According to r²SCAN, Ir<sub>2</sub>FeMg (Fm-3m) has a density of states within about 0.2 eV of the Fermi level of 0.371 states/eV per atom, a mean Fermi velocity of 5.723 10⁵ m/s, a spin polarisation near the Fermi level of 47.76 %, a shear modulus (Hill average) of 107.4 GPa, a Young's modulus (Hill average) of 275.3 GPa and an elastic constant C11 of 311.9 GPa. At the PET-OMat-S (machine-learned potential) level, Al<sub>2</sub>Ag<sub>2</sub>La (Fmmm) shows a volume of 21.8 Å³/atom. At the HSE06 level, a cerium dopant on a tungsten site in W<sub>2</sub>Ba<sub>3</sub>O<sub>9</sub> (R-3c) (sublattice concentration 1/4) shows a calculated widest gap near the Fermi level of 3.027 eV, a calculated gap between filled and empty levels of 1.306 eV, a net spin moment of the cell of 2 μB and a largest spin moment on one atom of 0.444 μB. At the r²SCAN level, Al<sub>6</sub>Cu<sub>2</sub>Ni<sub>3</sub>Co (P4mm) shows a density of states within about 0.4 eV of the Fermi level of 0.307 states/eV per atom, a spin polarisation near the Fermi level of 3.25 % and a largest spin moment on one atom of 0.745 μB. At the HISS level, the (010) surface of RbSnCl3 (Amm2) (19.0 Å film) (remark: doubtful: the cells may differ in a second way, such as a distortion that only some of them made, so their differences needn't come from the stated change) shows a calculated smallest direct gap of 2.780 eV. According to optB86b-vdW, a neutral germanium monovacancy (next to 4 Si) in Ge<sub>3</sub>Si<sub>2</sub>C (I-4m2) (supercell size: 54 atoms) has a density of states within about 0.4 eV of the Fermi level of 0.124 states/eV per atom. At the PBEsol level, the (010) face of ZnCu<sub>2</sub>SiS<sub>3</sub>Se (Cm) (d<sub>slab</sub> = 14.8 Å) shows a surface energy of 0.60 J/m2. According to PBEsol, VPd14Al (P4/mmm) has a density of states within about 0.4 eV of the Fermi level of 1.139 states/eV per atom. At the PBEsol level, a zirconium dopant on a hafnium site in Pt<sub>2</sub>HfScLa (I-4m2) (20% Zr doping) shows a density of states within about 0.4 eV of the Fermi level of 0.828 states/eV per atom. According to PBEsol, a lithium dopant on a gold site in GaAuLa<sub>6</sub> (C2/m) (sublattice concentration 1/4) has a density of states within about 0.4 eV of the Fermi level of 1.204 states/eV per atom. At the LDA level, a silver dopant on a manganese site in Heusler SnCo<sub>2</sub>Mn (25% Ag doping) shows a density of states within about 0.4 eV of the Fermi level of 0.765 states/eV per atom, a spin polarisation near the Fermi level of 4.60 %, a net spin moment of the cell of 15.29 μB and a largest spin moment on one atom of 2.981 μB. According to SCAN+rVV10, a neutral P self-interstitial in CsMg4PAs2 (#123) (32-atom cell, from the pure elements) (remark: doubtful: it includes the strain energy of another functional's geometry) has a defect formation energy of 1.97 eV.